| compound | case | method | remark | result |
|---|---|---|---|---|
| N(CH₃)₂* → CH₃NCH₂* + H* on Si-precovered Co/Si-terminated CoSi(100) (12.8 Si/nm²) | in-plane cell area 1.17 nm² | harmonic transition-state theory on RPBE//rev-vdW-DF2 | the surface itself rearranges; the barrier may be too high, as the path starts above the reactants' lowest state | log10 of the backward rate constant in site⁻¹ s⁻¹ at 300 °C and unit coverages 1.7 |
| iodine transfer from cyclo[C(CH₃)CH(SiI₂)CHCHCH]* to the Sc/Si-terminated ScSi(010) surface (forming cyclo[C(CH₃)CH(SiI)CHCHCH]* + I*, axes c < a < b) | - | harmonic transition-state theory on RPBE//rev-vdW-DF2 | an adsorbate has partly split | log10 of the backward rate constant in site⁻¹ s⁻¹ at 300 °C and unit coverages 6.4 |
| reaction cod* → cyclo[CH2CH2CHCHCH2CHCHCH]* + H* on Al/Cu-terminated θ-CuAl2(101) | cod: 1,5-cyclooctadiene | harmonic transition-state theory on RPBE//rev-vdW-DF2 | - | log10 of the backward rate constant in site⁻¹ s⁻¹ at 300 °C and unit coverages 5.8; log10 of the reaction probability per gas-surface collision at 300 °C -15.6 |
| reaction Ir(CH2CHCHCH2)(Cp)* + O* → Ir(CH2CHCHCH2)* + cyclo[CH(O)CHCHCHCH]* on Ir(211) | - | harmonic transition-state theory on rev-vdW-DF2 | this method missed its lab check on barriers; the path may rise further; only an estimate, as no saddle converged | log10 of the backward rate constant in site⁻¹ s⁻¹ at 300 °C and unit coverages -14.2 |
| the reaction Rh(C2H4)2(Cp)* + O* → Rh(C2H4)2* + cyclo[CH(O)CHCHCHCH]* on Rh(100) | - | harmonic transition-state theory on optB88-vdW//rev-vdW-DF2 | the same calculation in rev-vdW-DF2 missed its lab check on barriers; the saddle is only one stage's, and another may be higher; DFT didn't follow the whole path | log10 of the backward rate constant in site⁻¹ s⁻¹ at 300 °C and unit coverages -2.1 |
| reaction Al(C2H5)3Cl* + TiCpCl2* → Ti(C2H5)CpCl2* + Al(C2H5)2Cl* on Al-terminated Al3Ti(110) | - | harmonic transition-state theory on optB88-vdW//rev-vdW-DF2 | the same calculation in rev-vdW-DF2 missed its lab check on barriers; a bond is so stretched that an adsorbate may be little more than its pieces; only an estimate, as no saddle converged | log10 of the backward rate constant in site⁻¹ s⁻¹ at 300 °C and unit coverages 1.8 |
| SiH₂Cl₂(ads) → SiH₂Cl(ads) + Cl(ads) over Cl-precovered (6.9 per nm²) Ni/Si-terminated NiSi(111) | in-plane cell area 1.16 nm² | harmonic transition-state theory on rev-vdW-DF2 | this method missed its lab check on clean surfaces' barriers; the layer rearranges into a higher form than its reference, and a lower one may exist | log10 of the backward rate constant in site⁻¹ s⁻¹ at 300 °C and unit coverages 2.3 |
| the reaction Al(CH3)3* → Al(CH3)2* + CH3* on Al-terminated RuAl(100) precovered with 22.3 Ru per nm² | 1.07 nm² cell | harmonic transition-state theory on optB88-vdW//rev-vdW-DF2 | the same calculation in rev-vdW-DF2 missed its lab check on clean surfaces' barriers; the program warned about an electronic state; an adsorbed state may be short-lived; the surface itself rearranges; the layer rearranges into a lower form than its reference; the layer has a lower arrangement that the search missed; the layer is metastable; no saddle was found on the path | log10 of the backward rate constant in site⁻¹ s⁻¹ at 300 °C and unit coverages 8.2 |